First-principles data

Task: estimate the PBE result for In2PBi (R3m).
Answer: volume 32.9 Å³ per atom

Task: estimate the vdW-DF2 result for RuNiGeSi (Pmn21) (remark: doubtful: it includes the strain energy of another functional's geometry).
Answer: formation energy -0.02 eV per atom

Q: What does PBEsol give for anatase-type SnO2 (I41/amd) (at 9 GPa) (remark: doubtful)?
A: The lattice constant a is 3.962 Å, the lattice constant c is 9.987 Å, the mean distance to the nearest neighbour is 2.029 Å and the mean distance from the Sn site to its 6 nearest neighbours is 2.039 Å.

Q: What does PBEsol give for HfSnO4 (Cmmm)?
A: The formation energy is -2.70 eV per atom.